Simulation summary

crystal; symmetry; system; theory; remark; surface energy per unit area [J m⁻²]
monoclinic Sc₄Se₃S₂ (201); C2/m; -; r²SCAN+rVV10; -; 0.64
rhombohedral tricalcium tungstate (Ca₃WO₆); R3; (0001) facet; r²SCAN+U; -; 1.00
rhombohedral Al₃Ca (10-11); R-3m; -; r²SCAN; -; 0.89
rhombohedral GaIn₃O₆ (10-17); R3; -; r²SCAN; may be polar; 1.42
orthorhombic AlGe₂As (010); Pmm2; -; r²SCAN; may be polar; 0.92
rhombohedral In₂Y₂Te₃Se (0001); R3m; -; r²SCAN; may be polar; 0.39
SrNiCo2O6; Cmcm; (010) surface, no spin; r²SCAN+U; -; 1.50
trigonal Mn₂CaO₃ (01-12); P-3m1; -; r²SCAN+U; -; 0.74
Sr4Ga10Sn13; I-43m; (110) surface; r²SCAN; perhaps lowered by a distortion; 0.57
rhombohedral Pb₆TeO₁₂ (0001); R3; -; r²SCAN; -; 0.53
tetragonal Pt₈Y₈O₂₇ (112); P-4m2; -; r²SCAN; -; 1.31
rhombohedral InPt₂Fe₆LaSb₂₄ (3-1-24); R-3; nonmagnetic calculation; r²SCAN; -; 1.04
monoclinic WOF₆ (31-1); Cm; -; r²SCAN+U+rVV10; -; 0.11
triclinic KGeNbO₅ (100); P-1; -; r²SCAN+rVV10; perhaps lowered by a distortion; 1.02
rhombohedral Bi₃Te₄ (0001); R-3m; -; r²SCAN+rVV10; -; 0.17
cubic PbTi₆Te (201); Pm-3; -; r²SCAN+rVV10; -; 1.65
rhombohedral In₄BiLu₃Te₆Se₂ (0001); R-3m; -; r²SCAN; -; 0.09
orthorhombic RhPS (001); Pbca; -; r²SCAN+rVV10; -; 1.06
trigonal barium antimonate (BaSb₂O₆); P-31m; (10-11) facet; r²SCAN; -; 0.88
tetragonal V₇SbO₂₀ (001); P4/n; -; r²SCAN+rVV10; -; 0.30
tetragonal Ga₂ZnMg₅ (111); I4/mcm; -; r²SCAN; -; 0.74
NiTiGe half-Heusler (331); -; nonmagnetic calculation; r²SCAN+rVV10; may be polar; 2.65
cubic Co₂LiSi (111); Fm-3m; nonmagnetic calculation; r²SCAN; -; 2.28
monoclinic Sn₄PS₂Cl (001); C2; -; r²SCAN+rVV10; -; 0.26